Computed values

| Compound | System | Theory | Remark | Result |
|---|---|---|---|---|
| corundum (alumina) | cobalt interstitial defect, q = +2, S = 3/2, approximately C_i symmetry | PBEsol on HSE06 geometries | - | net unpaired spin on all aluminum atoms combined 0.01 electrons; net unpaired spin on all cobalt atoms combined 2.42 electrons; net unpaired spin on all oxygen atoms combined 0.57 electrons |
| wurtzite aluminum nitride | substitutional sulfur impurity at the nitrogen site next to a substitutional oxygen impurity at the nitrogen site, defect charge +1, electron spin 1/2, point symmetry ~C1 | DD-PBE0 on HSE06 geometries | this charge is never the stable one | net unpaired spin on all aluminum atoms combined 0.62 electrons; net unpaired spin on all nitrogen atoms combined 0.29 electrons; net unpaired spin on all oxygen atoms combined 0.09 electrons; net unpaired spin on all sulfur atoms combined 0.00 electrons |